{"compound": "palmierite-type Ba3Nb2O8", "system": "substitutional Br impurity at the O site (BrO) (2-fold site), 1 of 16 replaced", "method": "DFT (LDA)", "net spin magnetisation per cell [Bohr magnetons]": 1, "maximum atom-resolved spin moment [Bohr magnetons]": 0.610}
{"compound": "MoPt6Ni5", "space_group": "Immm", "system": "(001) surface, 11.4 Å film", "method": "DFT-PBEsol", "E_vac − E_F [eV]": 5.27}
{"compound": "tetragonal Au3AgCu2", "space_group": "P4/mmm, no. 123", "method": "DFT-PBEsol", "density of states N(E) averaged over approximately E_F ± 0.2 eV [states/eV per atom]": 0.302}
{"compound": "fluorite-type PtSn2", "system": "substitutional Mn impurity at the Sn site (MnSn), 1 of 16 replaced", "method": "TASK", "density of states N(E) averaged over approximately E_F ± 0.4 eV [states/eV per atom]": 0.267, "spin polarization around the Fermi energy [%]": 2.20, "net spin magnetisation per cell [Bohr magnetons]": 4.662, "maximum atom-resolved spin moment [Bohr magnetons]": 4.437}
{"compound": "RuCoNi", "space_group": "I4mm", "system": "(110) surface, 10.8 Å film", "method": "DFT (LDA)", "density of states N(E) averaged over approximately E_F ± 0.2 eV [states/eV per atom]": 1.730, "spin polarization around the Fermi energy [%]": -13.58, "maximum atom-resolved spin moment [Bohr magnetons]": 1.566}
{"compound": "monoclinic Mg3S2Se", "space_group": "Cc, no. 9", "system": "neutral Mg vacancy (VMg) (site 3 of 3), vs. pure elements, 48 atoms/cell", "method": "DFT-r2SCAN", "formation enthalpy [eV]": 6.13}
{"compound": "(100) tetragonal KLi2SbSe4 surface", "space_group": "I-42m, no. 121", "system": "3.5 Å slab", "method": "DFT (LDA)", "ionization potential (IP) [eV]": 5.69}
{"compound": "rhombohedral Cs5CuAs2", "space_group": "R-3m, no. 166", "method": "BEEF-vdW", "direction-averaged hole mass m_h (harmonic mean) [m0]": 0.847}
{"compound": "Co2Sn13", "space_group": "P-1", "system": "Pb substituting for Sn (site 1 of 7), 1 in 26", "method": "vdW-DF3-opt2", "density of states N(E) averaged over approximately E_F ± 0.4 eV [states/eV per atom]": 0.452}
{"compound": "cubic RhCoZnGa", "space_group": "F-43m, no. 216", "system": "neutral Ga vacancy (VGa), vs. pure elements, 32 atoms/cell", "method": "DFT-HSE06", "remark": "doubtful: it includes the strain energy of another functional's geometry", "formation enthalpy [eV]": 4.20}
{"compound": "(11-20) rhombohedral Mg8ScPt6 surface", "space_group": "R-3, no. 148", "system": "7.7 Å slab", "method": "DFT-r2SCAN", "E_vac − E_F [eV]": 3.96}
{"compound": "(100) tetragonal CaMgPt2Al surface", "space_group": "I-4m2, no. 119", "system": "12.3 Å slab", "method": "rev-vdW-DF2", "remark": "doubtful: it includes the strain energy of another functional's geometry", "surface energy per unit area [J m-2]": 1.24}
{"compound": "tetragonal LaY3Ga4", "space_group": "P4/mmm, no. 123", "system": "substitutional Al impurity at the Ga site (AlGa), 1 of 16 replaced", "method": "DFT-r2SCAN", "cell parameter a [angstrom]": 5.130, "c lattice constant [angstrom]": 7.231, "avg. dopant–NN distance (14 neighbors) [angstrom]": 3.351, "ΔV_atom/V_atom [%]": 0.239}
{"compound": "BiNbO4", "space_group": "C2/c", "system": "Mo substituting for Nb, 1 in 4", "method": "DFT-PBEsol", "energy of substitution [eV]": 3.03}
{"compound": "(100) tetragonal CaScTiPt2 surface", "space_group": "I-4m2, no. 119", "system": "6.6 Å slab", "method": "r2SCAN+SOC", "density of states N(E) averaged over approximately E_F ± 0.2 eV [states/eV per atom]": 0.929}
{"compound": "(10-10) rhombohedral W3Mo3Al2 surface", "space_group": "R32, no. 155", "system": "4.0 Å slab", "method": "DFT (LDA)", "remark": "doubtful: it includes the strain energy of another functional's geometry", "surface energy per unit area [J m-2]": 3.20}
{"compound": "YRhPt", "space_group": "Imma", "system": "neutral Pt-on-Y antisite, 36-atom cell", "method": "r2SCAN+SOC", "density of states N(E) averaged over approximately E_F ± 0.4 eV [states/eV per atom]": 0.679}
{"compound": "(110) tetragonal LuCrO4 surface", "space_group": "I4_1/amd, no. 141", "system": "9.9 Å slab", "method": "DFT-r2SCAN", "surface energy per unit area [J m-2]": 0.88}
{"compound": "rhombohedral Ba2BiSbO6", "system": "substitutional Sr impurity at the Ba site (SrBa), 1 of 8 replaced", "method": "DSH", "calculated largest energy gap near the Fermi level [eV]": 3.598, "calculated HOMO-LUMO gap [eV]": 3.598}
{"compound": "Ca2MgSe3", "space_group": "Immm", "system": "(100) surface, 4.0 Å film", "method": "DFT-PBEsol", "surface energy per unit area [J m-2]": 0.65}
{"compound": "monoclinic K2IrO4", "space_group": "C2/m, no. 12", "method": "BEEF-vdW", "density of states N(E) averaged over approximately E_F ± 0.2 eV [states/eV per atom]": 0.548, "spin polarization around the Fermi energy [%]": 97.53, "maximum atom-resolved spin moment [Bohr magnetons]": 0.485}
{"compound": "Y2GaSi2", "space_group": "Immm", "method": "DFT-r2SCAN", "enthalpy of formation [eV atom⁻¹]": -0.77}
{"compound": "monoclinic Sr4Al3In", "space_group": "Pm, no. 6", "method": "DFT-r2SCAN", "mean separation ⟨d⟩ between aluminum and its 3 closest neighbors [angstrom]": 2.626, "mean separation ⟨d⟩ between indium and its 3 closest neighbors [angstrom]": 2.681}
{"compound": "(010) orthorhombic WAlO4 surface", "space_group": "Cmmm, no. 65", "system": "10.0 Å slab", "method": "DFT-r2SCAN", "E_vac − E_F [eV]": 5.13}
{"compound": "hexagonal La3MnGaS7", "space_group": "P6_3, no. 173", "system": "neutral H interstitial (H_i), vs. pure elements, 24 atoms/cell", "method": "DFT-PBEsol", "remark": "not the ground state", "formation enthalpy [eV]": 1.06}
{"compound": "hexagonal Ga2TeS", "space_group": "P6_3mc, no. 186", "system": "two-dimensional (2D) nanosheet, 1L", "method": "HSE06+D3(BJ)", "calculated energy gap [eV]": 1.76}
{"compound": "tetragonal Ba2Pt4NiGe3", "space_group": "P-4m2, no. 115", "system": "neutral Pt vacancy (VPt) (site 2 of 3), supercell of 30 atoms", "method": "PBEsol+DMFT", "largest long-lived d-shell local moment in the paramagnetic state [Bohr magnetons]": 0.498, "largest instantaneous d-shell moment m_inst [Bohr magnetons]": 1.030}
{"compound": "tetragonal Ti2MoAl", "space_group": "P4/mmm, no. 123", "system": "neutral Ti vacancy (VTi), supercell of 32 atoms", "method": "DFT-HSE06", "density of states N(E) averaged over approximately E_F ± 0.4 eV [states/eV per atom]": 0.569}
{"compound": "tetragonal NbW", "space_group": "P4/nmm, no. 129", "method": "MS0", "mean atomic volume [Å³ per atom]": 16.6}
{"compound": "hexagonal W2Fe3Si", "space_group": "P6_3/mmc, no. 194", "system": "substitutional Hf impurity at the W site (HfW), 25% Hf substitution", "method": "v2-sregTM", "density of states N(E) averaged over approximately E_F ± 0.4 eV [states/eV per atom]": 0.860, "spin polarization around the Fermi energy [%]": -14.89, "net spin magnetisation per cell [Bohr magnetons]": 9.442, "maximum atom-resolved spin moment [Bohr magnetons]": 1.636}
{"compound": "WV3Se8", "system": "sheet", "method": "DFT-PBEsol", "cell parameter a [angstrom]": 3.266, "lattice parameter b [angstrom]": 11.35, "thickness t measured between outermost atomic centres [angstrom]": 3.293}
{"compound": "orthorhombic V2IrRh5", "space_group": "Amm2, no. 38", "method": "r2SCAN+rVV10", "density of states N(E) averaged over approximately E_F ± 0.4 eV [states/eV per atom]": 0.652}